crystal  symmetry  system  theory  result
VGaSb  P3112  (0001) surface, 9.3 Å film  PET-OMat-S (machine-learned potential)  γ_surf 0.8 J/m^2
(10-10)-oriented Mo2Ni3P surface  P63/mmc  12.2 Å film  DFT-LDA  work function φ 5.0 eV